{"compound": "potassium gold sulfide (KAuS)", "space_group": "No. 51", "method": "HSE06", "computed energy gap [eV]": 2.06}
{"compound": "Al2Ba2GeSi", "space_group": "No. 187", "method": "r2SCAN+rVV10", "formation energy per atom [eV/atom]": -0.53}
{"compound": "F5K5O6Ti3", "space_group": "No. 11", "method": "a symmetry test for piezoelectricity", "unsigned longitudinal piezoelectric modulus d in the c direction [pC/N]": 0.0, "maximum thickness-mode coupling k_t² for longitudinal bulk acoustic waves [%]": 0.0, "d33,max [pC/N]": 0.0, "highest longitudinal piezoelectric stress constant [C/m2]": 0.00, "largest transverse piezoelectric stress coefficient e31,f of a film clamped in plane [C/m2]": 0.00, "g33,max [mV m/N]": 0}
{"compound": "Ac2Se3SnTe4", "space_group": "No. 38", "method": "r2SCAN+rVV10, for the best-conducting or the mean polarisation", "remark": "above a zero of ε1 at 2.89 eV that is too damped to count", "lowest plasmon energy for the most conductive or the average polarisation [eV]": 14.48}
{"compound": "BaPTe3", "space_group": "No. 14", "method": "r2SCAN+rVV10", "formation energy per atom [eV/atom]": -0.86}
{"compound": "gamma′-V2O5", "space_group": "Pnma", "method": "r²SCAN", "formation energy per atom [eV/atom]": -2.46, "experimental value": "V2O5 (Pmmn): formation enthalpy = -373 kcal/mol, or -2.31 eV/atom (298 K)"}
{"compound": "sodium cadmium technetium oxide (Na3CdTcO6)", "space_group": "No. 5", "method": "r²SCAN", "computed Kane parameter Ep for the transition across the lowest direct bandgap [eV]": 0.20}
{"compound": "CuTiSe2", "space_group": "P3m1", "method": "r²SCAN", "formation energy per atom [eV/atom]": -0.84}
{"compound": "cesium yttrium sulfide (CsY2S3)", "space_group": "No. 164", "method": "r²SCAN", "bulk resistivity at room temperature [μΩ cm]": 70.9}
{"compound": "Li2RhF", "space_group": "R-3m", "method": "PBEsol", "V/N [Å³/atom]": 10.4}
{"compound": "Mg6SbPN2", "space_group": "P4/mmm", "method": "r²SCAN", "formation energy per atom [eV/atom]": -0.81}
{"compound": "Ba-Sr-Pd compound BaSr3Pd", "space_group": "No. 221", "method": "r2SCAN, for the best-conducting or the mean polarisation", "lowest plasmon energy for the most conductive or the average polarisation [eV]": 4.95}